First-principles data

low-density amorphous structure of InGaZnO4 at 4.75 grams per cubic centimetre, O atom (of those within 4 Å) whose 1s level changes most at an O vacancy (charge +2) by HSE06 ΔSCF on r²SCAN geometries (remark: not checked against measurements; a learned potential made the glass; without the cell's charged background, about 0.2 eV higher per unit of positive charge; some sites aren't minima in HSE06; some sites include a lasting rearrangement of the glass) → core-level O 1s binding-energy shift (relative to its element's mean in the defect-free film, mean over 31 sites) 0.58 eV, core-level O 1s binding-energy shift (relative to its element's mean in the defect-free film, lowest of 31 sites) -0.28 eV, core-level O 1s binding-energy shift (relative to its element's mean in the defect-free film, highest of 31 sites) 1.23 eV, core-level O 1s binding-energy shift (relative to its element's mean in the defect-free film, mean over the 3 sites where it's bonded to 2 Ga and 1 Zn) 0.79 eV, core-level O 1s binding-energy shift (relative to its element's mean in the defect-free film, mean over the 4 sites where it's bonded to 2 In and 1 Ga) 0.27 eV, core-level O 1s binding-energy shift (relative to its element's mean in the defect-free film, mean over the 3 sites where it's bonded to 3 In and 1 Zn) 0.11 eV